Calculated properties

With r²SCAN's bands with HSE06's correction to the gap (with spin-orbit coupling), we obtain for Mg₃BiSb₅ (space group I2₁2₁2₁, #24) (temperature: 900, carriers: electrons, doping: 19) a computed band-gap energy (incl. SOC) of 1.11 eV.